Simulation summary

1. cubic CdS(110) covered by SiO2(100) [I-42d]: r²SCAN+rVV10 ideal work of separation (W_sep) 0.60 J/m^2, interface dipole potential step ΔV -0.04 eV
2. cubic CoSi(100) covered by tetragonal NbAs(001): r²SCAN+rVV10 (remark: the work of separation and contact potential missed their lab checks) ideal work of separation (W_sep) 2.18 J/m^2, CPD -0.13 eV